Simulation summary

When Mo(CH3NCH2)(N(CH3)2)3 adsorbed on Mo(110) precovered with 24.0 B per nm² (1.75 nm² cell) is calculated with rev-vdW-DF2 (remark: the search may have missed a lower arrangement of the layer), the shortest bond from adsorbate Mo to surface B is 2.32 Å, the shortest bond from adsorbate C to surface B is 1.59 Å, the shortest bond from adsorbate N to surface B is 1.51 Å, the longest Mo-N bond length within the adsorbate is 2.37 Å and the longest C-N bond length within the adsorbate is 1.48 Å.